With r2SCAN meta-GGA, we obtain for SrRhF₆ (space group R3̄, rhombohedral) an effective hole mass parallel to the ab plane of 11 m0 and a hole effective mass along c of 13 m0. With r2SCAN+rVV10, we obtain for KTl2TbBr6 (space group R3) an effective hole mass parallel to the ab plane of 4.4 m0 and a hole effective mass along c of 12 m0. With r2SCAN meta-GGA, we obtain for Ac₆WO₁₂ (space group R3̄, rhombohedral) an avg. Bader charge (Ac) of 2.26 e, an avg. Bader charge (W) of 3.13 e and an avg. Bader charge (O) of -1.39 e. Calculations on MnCrNbTe4 (space group Cm) with r2SCAN meta-GGA yield a Te 5s orbital occupancy per atom of 1.8, a Te 5s-band center vs. E_F (occupied states) of -11.68 eV, a Te 5p orbital occupancy per atom of 4.5 and a Te 5p-band center vs. E_F (occupied states) of -3.33 eV.